{"formula": "BaSr", "sg": "Pm-3m", "xc": "DFT-r2SCAN", "α²F-weighted log-average phonon energy from r2SCAN [meV]": 4.5, "λ_ep⟨(ħω)²⟩ with the r²SCAN functional [meV²]": 8}
{"formula": "GeMg3N", "sg": "#221", "xc": "DFT-r2SCAN", "α²F-weighted log-average phonon energy from r2SCAN [meV]": 22.6, "intrinsic London penetration depth calculated with r²SCAN [nm]": 58, "r2SCAN superconducting coherence length in the clean limit [nm]": 111, "Fermi-surface variation of the superconducting energy gap Δ calculated with r2SCAN [%]": 38, "λ_ep⟨(ħω)²⟩ with the r²SCAN functional [meV²]": 545}
{"formula": "Al2Li3", "sg": "#166", "xc": "DFT-r2SCAN", "α²F-weighted log-average phonon energy from r2SCAN [meV]": 25.3, "λ_ep⟨(ħω)²⟩ with the r²SCAN functional [meV²]": 259}
{"formula": "AgLi5Si2", "sg": "#115", "xc": "DFT-r2SCAN", "α²F-weighted log-average phonon energy from r2SCAN [meV]": 21.9, "intrinsic London penetration depth calculated with r²SCAN [nm]": 42, "r2SCAN superconducting coherence length in the clean limit [nm]": 1486, "λ_ep⟨(ħω)²⟩ with the r²SCAN functional [meV²]": 352}